- iron–barium neutral-atom pair in isolation, pair potential normalized to the Coulomb repulsion of the bare nuclei, lowest electronic state obtained: scalar-relativistic r2SCAN (remark: not checked against measurements) screening function at r = 2.2 Å -9.67e-05